Simulation summary

Zn3CaSi2 (C2/m) was studied in r2SCAN, where its Re ε_r at 633 nm wavelength equals 11 and its imaginary dielectric function ε_2(633 nm) equals 25. Within r2SCAN+rVV10, Tl2RuBr6 (P4/mnc) is found to have a magnetic moment of 0.00 Bohr magnetons per atom. Within r2SCAN, Mg2K3AsO6 (C2/m) is found to have a calculated smallest direct gap of 4.05 eV. Within r2SCAN, Sn3Pd4RhSr2 (P-4m2) is found to have a L* (CIELAB colour) of 80, an a* coordinate in CIELAB color space of 2, a yellowness (b*) of 11 and a CIELAB chroma of 11.